P63mc AlN(10-10) on P41212 TeO2(101) | r2SCAN+rVV10 with HSE06 band edges | valence offset (film less substrate): 0.39 eV | conduction offset (film less substrate): 1.91 eV
trigonal La2O3 (0001) on WN (10-10) | r2SCAN+rVV10 (remark: this method missed its lab check) | electronic permittivity of the film along the normal: 4.42
GdSi2 on InP(001) | r2SCAN with HSE06 band edges (remark: this method failed its lab check; 4f levels left out) | electron barrier: 0.25 eV | hole barrier: 1.08 eV
P63/mmc Tl(0001) on Pm-3n Mo3Ga(111) | r2SCAN+rVV10 | work of separation: 2.37 J/m² | shortest distance across: 2.87 Å | contact potential: -0.39 eV
In0.875Ga0.125Sb/In0.9375Al0.0625Sb on InSb(001) | HSE06 with spin–orbit coupling (remark: a layer has next to no gap) | electron barrier from the first layer into the second: 0.133 eV | hole barrier from the first layer into the second: 0.051 eV | computed first layer's gap: -0.024 eV | computed second layer's gap: 0.160 eV
PrMg2 (110) on AgGaS2 (101) | r2SCAN+rVV10 (remark: this method failed a lab check: work of separation) | work of separation: 2.09 J/m²
FeP2 (101) on InGaN2 (100) [wurtzite (11-20)] | r2SCAN+rVV10 | work of separation: 2.73 J/m² | shortest distance across: 1.76 Å | interface dipole: 1.18 eV
ZnO (10-10) covered by Pd2Ga | DFT-r2SCAN | interface energy: 1.27 J/m²
Ag3PO4 (110)/Zn2SnO4 (010) [spinel (110)] | r2SCAN+rVV10 with HSE06 band edges | valence offset (film less substrate): 0.51 eV | conduction offset (film less substrate): -0.54 eV
WSe2 (0001) on AgAlSe2 (101) | r2SCAN+rVV10 | work of separation: 0.26 J/m² | shortest distance across: 2.96 Å | interface dipole: -0.26 eV
cubic La2O3 (110)/LiCoO2 (10-14) | r2SCAN+rVV10 with HSE06 band edges | valence offset (film less substrate): -0.42 eV | conduction offset (film less substrate): 0.24 eV
Ni2Si (001) on AlF3 (01-12) | r2SCAN+rVV10 (remark: this method failed a lab check: work of separation) | work of separation: 0.54 J/m²